{"compound": "amorphous HfO2 with 6.7 OH per nm²", "system": "C atom (bonded to H, 2 C and Hf; one of 5 alike) of intact adsorbed HfCp(NMe2)3, coverage 0.84 per nm²", "method": "r2SCAN ΔSCF on r2SCAN+rVV10 geometries", "remark": "not checked against measurements; one small patch, and a learned potential made the glass; at best metastable, as a reacted form is lower; a bond of the surface opens", "initial-state part of the C 1s shift (relative to C bonded to H, 2 C and Hf in gaseous HfCp(NMe2)3) [eV]": 0.09}
{"compound": "α-quartz silicon dioxide", "system": "zirconium replacing silicon paired with carbon replacing oxygen, charge +1, spin 1/2, about C1 symmetry, nucleus: Zr with 5 O at 1.89 to 2.58 Å and 1 C at 2.13 Å, part of the defect, 2.13 Å from the atom with the most spin", "method": "DFT-HSE06", "remark": "a lower, rearranged state exists; the isotropic part is numerically unsure by about 3 MHz; the isotropic part lacks core polarization", "a_iso(⁹¹Zr) [MHz]": 25.3}